Calculated properties

* Be$_2$Nb (Fd$\bar{3}$m, No. 227), structure optimized with r2SCAN: LAK resistivity–mean free path product, constant-λ approximation 19.0 ×10⁻¹⁶ Ω m²
* amorphous SiO2 with 4.1 OH per nm², reaction O-[C4H12NSi]* + HfCp2Cl2 → O-Hf(C5H5)2Cl* + [C4H12NSi]Cl (HfCp2Cl2 = dichlorobis(cyclopentadienyl)hafnium) at a full inhibitor layer of bis(dimethylamino)dimethylsilane (bound by SiMe2(NMe2)2 + H* → SiC4H12N* + C2H7N; 2.1 per nm²), less one molecule per cell,, 1.45 nm² cell: optB88-vdW//r²SCAN+rVV10 (remark: not checked against measurements; one patch of a glass that a learned potential made; the reference layer relaxed to a lower form; the slab has a lower form) ΔE, separated reactants → adsorbed products -0.32 eV, reaction energy from the separated reactants to the separated products 0.17 eV
* dicobalt hexacarbonyl tert-butylacetylene adsorbed on β-Si3N4(0001) with 6.0 NH2 and 6.0 NH per nm², molecular adsorbate, areal density 0.67 nm⁻²: r²SCAN+rVV10 closest-contact distance between adsorbate O and surface H atoms not bonded to each other 2.42 Å, largest Δr(Co–C) upon adsorption 0.011 Å
* a-InGaZnO$_4$ obtained at a quenching rate of 270 K ps⁻¹, O atom (bonded to 1 In and 2 Ga; to 2 Ga and 1 Zn without the defect; 2.66 Å from the defect) at interstitial H (charge +1; as a hydroxyl; nearest metals Ga at 2.4 Å, Zn at 2.4 Å, Zn at 2.6 Å, Zn at 2.9 Å and Zn at 3.2 Å): LAK on r²SCAN geometries (remark: such values missed their lab check; a learned potential made the glass) ¹⁷O quadrupolar coupling constant C_Q 4.55 MHz
* ($\bar{1}$11)-oriented monoclinic HfO$_2$ after surface hydroxylation (2.3 × 10¹⁴ terminal and 2.3 × 10¹⁴ bridging OH groups/cm²), surface Hf atom (bonded to 6 O, and to O of the adsorbate; 1.8 Å below the adsorbate-free surface's top heavy atom) beside intact adsorbed BuPO3H2, coverage 0.76 × 10¹⁴ cm⁻²: r²SCAN+rVV10 (remark: at best metastable, as a reacted form is lower) shortest Hf–O bond 2.10 Å, maximum bond distance r$_{max}$(Hf–O) 2.25 Å, substrate–adsorbate bond distance d(Hf–O) 2.11 Å
* Si(001)-(2×1):H surface, band of the Si-H stretch of SiH2 bonded to two Si (the higher in wavenumber of 2 such; one mode per cell) at the reacting site before the step H* + H* → H2(g) (with both atoms from the first of two neighbouring top atoms that aren't dimerised (SiH-H and GeH-H); each site atom also has an outer H), in-plane cell area of 2.4 nm²: DFT-PBEsol (remark: not checked against measurements; rough, from few k-points) per-cell infrared absorption intensity summed over x and y in the surface plane 71 km/mol
* bixbyite (Ia-3) In$_2$O$_3$ with a hydroxylated (111) face carrying bridging OH at an areal density of 3.4 nm⁻², Cl atom (in ClMoO2; bonded to Mo) of the adsorbed product of the step O-H* + MoO2Cl2 → O-MoO2Cl* + HCl, coverage 0.56 × 10¹⁴ cm⁻²: PBEsol ΔSCF on r²SCAN+rVV10 geometries (remark: its lab check passed, but had no case like this; the product may have lower forms) Cl 2p3/2 BE (vs. E$_{vac}$ of the adsorbate-free surface, one-point calibration to experiment) 204.62 eV
* hcp Ru (42$\bar{6}$1) twin boundary: DFT-r2SCAN shortest Ru-Ru contact 2.39 Å
* an In dangling bond (backed by two As and one O) near the interface of HfO2 on In-terminated InAs(001), 0.3 Å into the InAs from interface 1, the upper cation-terminated (001) face of InAs against HfO2, total charge 0, reaction: In• + HF → In-F + H: DFT-r2SCAN (remark: one path at one site in one model; the released atom ends up bonded, not free; not checked against measurements) E$_a$ (forward) 0.40 eV, E$_a$,rev 0.80 eV, reaction energy (negative = exothermic) -0.40 eV
* Si$_3$H$_8$* → SiH$_3$SiHSiH$_3$* + H* step on the Si-terminated IrSi(011) slab (axes b < a < c): harmonic transition-state theory on RPBE//rev-vdW-DF2 (remark: an adsorbate has partly split; it probably has a faster way to split; no saddle was found on the path) base-10 logarithm of the per-site reverse rate constant in s⁻¹ at 300 °C and unit coverages -1.7
* adsorbate-free Mo (110) facet, surface Mo atom (bonded to H and 10 Mo, and to C of the adsorbate; level with the adsorbate-free surface's top heavy atom; one of 2 alike) beside intact adsorbed MgCp2, coverage 0.89 × 10¹⁴ cm⁻²: r²SCAN on r²SCAN+rVV10 geometries (remark: partly dissociated, with a bond stretched by over 18%) ground-state q$_{Bader}$(Mo) 0.14 e, final-state Bader charge of Mo, including the core-hole charge -0.32 e
* Co substituting for Mo at the (112)[1-10] symmetric tilt grain boundary in C11b MoSi2, one solute atom per 0.82 nm²: DFT-r2SCAN (remark: not checked against measurements) E$_{seg}$ at the most stable segregation site, relative to a substitutional site in bulk MoSi$_2$ (negative if bound) -0.57 eV
* AlN(10-10), with one NH2 on each top Al and one H on each top N, reaction N-AlMe(OiPr)* + NH2 → N-AlMe(OCMe2)* + NH3 (hydrogen abstraction by a radical; following N-H* + AlMe2(OiPr) → N-AlMe(OiPr)* + CH4; the grafted Al is bonded to one N and one NH2 of the surface), 0.93 nm² cell: rev-vdW-DF2//r²SCAN+rVV10 (remark: not checked against measurements) reaction energy from separated reactants to separated products -0.87 eV, E(adsorbed products before desorption) − E(separated reactants) -1.13 eV, energy of desorption of the volatile reaction product 0.27 eV
* gas-phase reaction SiH3I → SiH2 + HI: CCSD(T)//PBE0-D3(BJ) (remark: not checked against measurements; the saddle lies below the separated products) H$_{TS}$ − H$_{reactants}$ at 298 K, single step 282.1 kJ mol⁻¹
* Y substituting for Al at the 180° domain wall on (10$\bar{1}$0) in wurtzite AlN, inversion domain boundary of zigzag IDB* type, charge state 0, wall area per defect 93 Å²: LDA on r²SCAN+rVV10 geometries (remark: not checked against measurements) energy of attraction between the defect and the domain wall (negative if they repel) 0.081 eV, absolute energy difference between the two domains 0.000 eV
* gaseous ZrCp2Cl⁻, singlet, anion of: chlorobis(cyclopentadienyl)zirconium: ωB97M-V//ωB97X-D3(BJ) (remark: a ground state's spin is unsure) singlet-to-triplet electronic energy change 0.08 eV